{"compound": "saddle-point configuration for an inward F hop at the Nb(110) surface", "system": "1.6 F atoms/nm², between its most stable site up to 2.15 Å deep and that 2.15 to 4.3 Å deep", "method": "rev-vdW-DF2", "F height above the topmost atoms of the clean surface [Å]": -2.32, "nearest-neighbor F–Nb distance [Å]": 2.07, "Bader charge of the fluorine atom [e]": -0.87}